First-principles data

Calculations on atomic Cl adsorbed on hydroxylated α-Al2O3(1-102), with 4.1 terminal OH and 4.1 bridging OH per nm² (coverage 0.82 per nm²) with RPBE-D3//r2SCAN+rVV10 (remark: not checked against measurements) yield an adsorption energy E_ads (negative = exothermic) of -1.31 eV and a ΔE_ads relative to ½ Cl2(g) of -0.02 eV.

Calculations on SiH3(NiPr2) adsorbed on hydroxylated rutile SnO2(110), with 4.7 terminal OH and 4.7 bridging OH per nm² (coverage 0.78 per nm², intact) with RPBE-D3//r2SCAN+rVV10 (remark: not checked against measurements; depends on the slab's thickness; at best metastable, as a reacted form is lower in r2SCAN+rVV10) yield an adsorption energy E_ads (negative = exothermic) of -0.55 eV.

With HSE06-D3//r2SCAN+rVV10, we obtain for Te(SiMe3)2 adsorbed on α-cristobalite SiO2(101) with 4.9 single silanols per nm² (molecularly adsorbed at 0.61 per nm²) (remark: the same calculation in r2SCAN+rVV10 missed its lab check) an adsorption energy E_ads (negative = exothermic) of -1.05 eV.

Calculations on InMe3 adsorbed on bare AlN(10-10) (coverage 1.08 per nm², intact) with RPBE-D3//r2SCAN+rVV10 (remark: not checked against measurements; partly dissociated, with a bond stretched by over 18%; at best metastable, as a reacted form is lower in r2SCAN+rVV10) yield an adsorption energy E_ads (negative = exothermic) of -2.07 eV.

Calculations on NH3 adsorbed on H-terminated 4H-SiC(0001), with one H on each top Si atom (molecularly adsorbed at 1.02 per nm²) with RPA+rSE@PBEsol//r2SCAN+rVV10 (remark: not checked against measurements) yield an adsorption energy E_ads (negative = exothermic) of -0.09 eV.

With r2SCAN+rVV10, we obtain for ZnEt2 adsorbed on bare α-MoO3(010) (molecularly adsorbed at 0.77 per nm²) (remark: not checked against measurements; the program warned about an electronic state; the gap nearly closes, so it's sensitive to the cell and method; at best metastable, as a reacted form is lower in r2SCAN+rVV10) an adsorption energy E_ads (negative = exothermic) of -0.96 eV.

Calculations on benzotriazole adsorbed on amorphous Si2N2O with 1.7 NH2, 3.4 OH and 3.4 NH per nm² (coverage 0.85 per nm², intact) with r2SCAN+rVV10 (remark: not checked against measurements; one small patch, and a learned potential made the glass; the surface is metastable, as it has a lower form) yield an adsorption energy E_ads (negative = exothermic) of -1.09 eV.

Calculations on NH3 adsorbed on N(CH3)2-precovered Mo(110) with 2.7 N(CH3)2 per nm² (1.12 nm² surface supercell) with rev-vdW-DF2 (remark: this method missed its lab check on clean surfaces) yield an E_ads (negative if bound) of -0.86 eV and a change in adsorbate binding energy from the clean surface (positive = weakened, negative = strengthened) of 0.25 eV.

With rev-vdW-DF2//r2SCAN+rVV10, we obtain for SiCl4 adsorbed on Si(111), with one H on each top Si atom (coverage 0.87 per nm², intact) (remark: not checked against measurements) an adsorption energy E_ads (negative = exothermic) of -0.28 eV.

Calculations on PhEt adsorbed on Ru(10-15) (PhEt: ethylbenzene) with rev-vdW-DF2 (remark: this method missed its lab check) yield an E_ads (negative if bound) of -2.70 eV and an energy of formation from CH4(g) and H2(g) of 4.80 eV.

Calculations on EtOH adsorbed on fluorinated monoclinic HfO2(001), with 7.6 bridging F per nm² (coverage 0.95 per nm², intact) with ωB97M-V//r2SCAN+rVV10 (remark: not checked against measurements; one of several forms of this termination; the surface is metastable, as it has a lower form) yield an adsorption energy E_ads (negative = exothermic) of -1.61 eV.

With optB88-vdW//rev-vdW-DF2, we obtain for surface-bound SiCl3F on silicon-terminated tetragonal WSi2(112) (remark: the same calculation in rev-vdW-DF2 missed its lab check) an E_ads (negative if bound) of -0.50 eV and a ΔE_form (ref. HF(g), SiH4(g), HCl(g), H2(g)) of -4.26 eV.

With rev-vdW-DF2//r2SCAN+rVV10, we obtain for W(CO)6 on the bare MgO(100) surface (molecularly adsorbed at 0.71 per nm²) (remark: not checked against measurements) an adsorption energy E_ads (negative = exothermic) of -0.28 eV.

Calculations on SiF3I adsorbed on Si-terminated hexagonal MoSi2(10-11) with optB88-vdW//rev-vdW-DF2 (remark: the same calculation in rev-vdW-DF2 missed its lab check) yield an E_ads (negative if bound) of -0.44 eV and a ΔE_form (ref. HF(g), SiH4(g), HI(g), H2(g)) of -5.04 eV.

Calculations on CH3CH2CH2CH3 adsorbed on Al-terminated γ-TiAl(110) with optB88-vdW//rev-vdW-DF2 (remark: the same calculation in rev-vdW-DF2 missed its lab check) yield an E_ads (negative if bound) of -0.42 eV and an energy of formation from CH4(g) and H2(g) of 1.54 eV.

Calculations on H2O adsorbed on Ge(111)-(1×1)-Cl with monolayer Cl termination of the top Ge atoms (molecularly adsorbed at 0.80 per nm²) with r2SCAN+rVV10 (remark: not checked against measurements) yield an adsorption energy E_ads (negative = exothermic) of -0.15 eV.

Calculations on atomic Cl adsorbed on Ni/Si-terminated NiSi(111) precovered with 10.4 O per nm² (1.16 nm² cell) with r2SCAN+rVV10//rev-vdW-DF2 (remark: the same calculation in rev-vdW-DF2 missed its lab check on clean surfaces; the surface itself rearranges; the layer rearranges into a lower form than its reference; an adsorbed state may be short-lived; the layer has a lower arrangement that the search missed; the search may have missed a lower arrangement of the layer; may include a further rebuilding of the surface) yield an E_ads (negative if bound) of -3.66 eV and a change in adsorbate binding energy from the clean surface (positive = weakened, negative = strengthened) of 0.32 eV.

Calculations on Al(C2H5)2(EtCp) adsorbed on Al/Co-terminated CoAl(110) with optB88-vdW//rev-vdW-DF2 (remark: the same calculation in rev-vdW-DF2 missed its lab check) yield an E_ads (negative if bound) of -2.82 eV and a formation energy relative to Al(s), CH4(g) and H2(g) of 6.67 eV.

With r2SCAN+rVV10//rev-vdW-DF2, we obtain for HI adsorbed on Si-terminated NiSi2(111) (remark: the same calculation in rev-vdW-DF2 missed its lab check; some starts fell apart, so it may be short-lived) an E_ads (negative if bound) of -0.27 eV.

With rev-vdW-DF2, we obtain for AlH2(EtCp) adsorbed on Al/Ni-terminated NiAl(110) (remark: this method missed its lab check; some starts fell apart, so it may be short-lived) an E_ads (negative if bound) of -2.26 eV and a formation energy relative to Al(s), CH4(g) and H2(g) of 5.46 eV.

Calculations on SiH4 on acac-precovered Ir(111) (1.9 acac/nm²) (1.61 nm² cell, acac: acetylacetonate) with optB88-vdW//rev-vdW-DF2 (remark: the same calculation in rev-vdW-DF2 missed its lab check on clean surfaces; an adsorbed state may be short-lived; it may split as it lands) yield an E_ads (negative if bound) of -0.28 eV.

With rev-vdW-DF2, we obtain for CoCp(CO)2 adsorbed on Co(0001) (remark: this method missed its lab check) an E_ads (negative if bound) of -2.57 eV and a ΔE_form (ref. Co(s), CH4(g), H2O(g), H2(g)) of 7.18 eV.

Calculations on AlCl3 on clean monoclinic ZrO2(001) (molecularly adsorbed at 0.93 per nm²) with r2SCAN+rVV10 (remark: not checked against measurements; counts from the monomer, though the vapour can be largely dimers; the surface is metastable, as it has a lower form; at best metastable, as a reacted form is lower in r2SCAN+rVV10) yield an adsorption energy E_ads (negative = exothermic) of -3.66 eV.

Calculations on SiMe3(NMe2) adsorbed on W(110), with half a layer of O in threefold hollows (2×1) (molecularly adsorbed at 0.88 per nm²) with rev-vdW-DF2 (remark: not checked against measurements) yield an adsorption energy E_ads (negative = exothermic) of -0.72 eV.